DFT results

At the DD-r2SCAN + one-dimensional multiphonon theory with HSE06 coupling level, K at the Ga position (K_Ga) in wurtzite gallium nitride (μ_tot(q = -1) = 1 μB, μ_tot(q = -2) = 0 μB) (remark: such values missed their lab check badly, and real capture can be far faster) shows a direct multiphonon capture cross-section at 300 K (electron capture at charge -1) of 1.5e-21 cm².

According to HISS + one-dimensional multiphonon theory with HSE06 coupling, a Ge interstitial defect (Ge_i) in silicon-I (spin state with total moment 1 μB for defect charge +1 and 0 μB for defect charge 0, metastable form of the defect at charge +1) (remark: one charge is never the lowest (negative U); from an extrapolated curve; other routes probably dominate; such values missed their lab check badly, and real capture can be far faster) has a direct multiphonon capture cross-section at 300 K (electron capture at charge +1) of 1.4e-19 cm².